According to DFT (PBEsol), CrRh2 [Cmcm, no. 63] has a lowest optical phonon at the zone centre (negative if imaginary) of 116.9 cm⁻¹. According to MACE-MPA-0 (machine-learned potential), Zr6N2O [Pnnm, no. 58] has a lowest optical phonon at the zone centre (negative if imaginary) of 72.63 cm⁻¹. At the DFT (PBEsol) level, In5N2P3 [Cm, no. 8] shows a lowest optical phonon at the zone centre (negative if imaginary) of 58.10 cm⁻¹. According to MACE-MPA-0 (machine-learned potential), BaLaTe2 [R-3m, no. 166] has a lowest optical phonon at the zone centre (negative if imaginary) of 78.59 cm⁻¹. According to DFT (PBEsol), LaAuZn2Si [Imm2, no. 44] has a lowest optical phonon at the zone centre (negative if imaginary) of 64.81 cm⁻¹. At the DFT (PBEsol) level, VW2Si6 [I4/mmm] shows a lowest optical phonon at the zone centre (negative if imaginary) of 118.8 cm⁻¹. According to DFT (PBEsol), Mg2Au4CuSn [R-3m] has a lowest optical phonon at the zone centre (negative if imaginary) of 45.49 cm⁻¹. According to DFT (PBEsol), LaAg2Zn2 [I4/mmm] has a lowest optical phonon at the zone centre (negative if imaginary) of 79.64 cm⁻¹. According to DFT (PBEsol), TaIrZn2 [F-43m, no. 216] has a lowest optical phonon at the zone centre (negative if imaginary) of 128.8 cm⁻¹. According to DFT (PBEsol), PtPdTeSe3 [Pc, no. 7] has a lowest optical phonon at the zone centre (negative if imaginary) of 24.63 cm⁻¹. At the DFT (r2SCAN) level, NbCo3 [R-3m, no. 166] shows a lowest optical phonon at the zone centre (negative if imaginary) of 133.2 cm⁻¹. According to DFT (PBEsol), V5Ru6Si [Cmmm] has a lowest optical phonon at the zone centre (negative if imaginary) of 68.19 cm⁻¹.